First-principles data

Calculations on ordered MgS$_{0.5}$Te$_{0.5}$ [P3m1] with GGA-PBEsol yield a cell volume per atom of 27.5 Å^3/atom.
With PBEsol+SOC, we obtain for SrMn2P2 [Fmmm] a computed band gap of 0.00 eV.
With r2SCAN+D4, we obtain for zinc-blende cadmium(II) telluride [F$\bar{4}$3m] (+4.5% uniaxial strain along [110], other dimensions held) a computed smallest valence-to-conduction band gap at the same k-point of 0.974 eV. As measured, unstrained CdTe (cubic, F-43m) has a band gap of 1.45 eV.
Calculations on MgZrIrGa [F$\bar{4}$3m] with LDA (remark: doubtful) yield an ε$_{∞}$ (isotropic average) of 19.82 and a directionally averaged long-wavelength refractive index of 4.452.
With GGA-PBEsol, we obtain for Rb2SeCl4I2 [I4/m] a static dielectric constant κ of 10.2.
Calculations on B1 scandium monophosphide with LDA yield a D(E) averaged from about 0.2 eV below to about 0.2 eV above E$_{F}$ of 0.135 states/eV per atom.
Calculations on CaCdSe$_{2}$ [P4/mmm] with GGA-PBEsol yield a cell volume per atom of 24.0 Å^3/atom.
Calculations on infinite-layer SrCuO$_{2}$ (+4.5% shear strain between [110] and [001]) with AM05 yield a computed band gap of 0.00 eV. Experiment gives unstrained SrCuO2 (phase not stated) an optical gap of 1.8 eV.
With r2SCAN+D3(BJ)-ATM+SOC, we obtain for Hf$_{2}$GeN$_{4}$ [I$\bar{4}$2d] (-2.4% uniaxial strain along [001]) an E$_{strain}$ of 6.248 meV atom⁻¹ and a uniaxial stress (tension positive) of -6.749 GPa.
Calculations on Cd2STe [Pmn21] (at 1.5 GPa) with GGA-PBEsol yield a computed band gap of 0.38 eV.
With PET-MAD-S 1.6 (machine-learned potential), we obtain for BaSrLa$_{2}$Au$_{8}$ [Immm] an enthalpy of formation of -0.86 eV per atom.
With v2-sregTM, we obtain for Ir3Li [P4/mmm] a mean Fermi velocity ⟨v$_{F}$⟩ of 4.679 10⁵ m/s.
Calculations on SrCa$_{2}$SSe$_{2}$ [Immm] (-1.2% biaxial strain in the (001) plane) with GW (G0W0 from r2SCAN) yield a computed smallest valence-to-conduction band gap at the same k-point of 4.337 eV.
Calculations on FrFeF$_{6}$ [R$\bar{3}$m] with GGA-PBEsol (remark: without LO-TO splitting) yield a maximum zone-center phonon frequency (no LO-TO splitting) of 667 cm-1.
With HSE06, we obtain for PtGaGe [F$\bar{4}$3m] a D(E) averaged from about 0.4 eV below to about 0.4 eV above E$_{F}$ of 0.264 states/eV per atom.
With PBEsol+D3(BJ), we obtain for LaSr$_{2}$Ca$_{3}$ [P4/mmm] a D(E) averaged from about 0.2 eV below to about 0.2 eV above E$_{F}$ of 1.355 states/eV per atom.